DFT results

At the DD-RSH-CAM level, a Va_O center in cubic zirconium oxysulfide (remark: further charges may be stable) shows a trap level E_t − E_v (+2/+1) of 1.96 eV, a trap depth E_c − E_t (+2/+1) of 1.88 eV, a trap level E_t − E_v (+1/0) of 2.47 eV and a donor ionization energy (+1/0) of 1.37 eV.
At the RPA+ on r2SCAN's orbitals level, interstitial Pt diffusion in ordered zinc blende InGaAs2 (charge state 0) shows an E_m (3D) of 0.63 eV.
At the HSE06 level, a (001)-oriented strontium aluminate surface (P2_1) (outermost layer AlO, subsurface Al, from the bulk band edges) shows an electron affinity of 2.00 eV.
According to r2SCAN with HSE06 band edges, a Sb_Si center in Ir3 Si5 (P2_1/c) (4e (0.45, 0.22, 0.31), under optimal growth conditions for forming this defect) (remark: further charges may be stable) has a formation energy (charge +1, Fermi level at VBM) of 0.49 eV.
At the r2SCAN+rVV10 level, a (0001)-oriented Cd2 Sb2 Sr1 surface (P-3m1) (outermost layer Cd, subsurface Sb) shows an outward displacement of the outermost Cd atoms relative to the slab centre of -0.30 angstrom.
At the r²SCAN level, a self-localized electron in Ag2 Al1 B1 S4 (I-4) (remark: no self-trapped carrier was found) shows an E_trap of 0.00 eV.
According to HSE06, migration of the Mg_Ga–Va_Ga pair in zinc blende gallium(III) phosphide (charge state -4) (remark: The guest and the vacancy have formal charges of one sign, so they may repel, and be kept together only by the definition; In r2SCAN a form with the empty site further from the guest, or the host further rearranged, lies up to 0.3 eV below the lowest compact form; The r2SCAN search in 216 sites also met a path whose top is at only about 1.8 eV; this method missed its lab check) has an E_m (3D) of 2.14 eV.
At the r2SCAN with HSE06 band edges level, a Si_Al center in Al1 Cu1 Se4 Zn2 (I-42m) (growth conditions giving the lowest defect formation energy) (remark: further charges may be stable) shows a formation energy (charge +1, Fermi level at VBM) of -0.44 eV, a formation energy (charge 0, Fermi level at VBM) of 1.62 eV and a formation energy (charge -1, Fermi level at VBM) of 3.63 eV.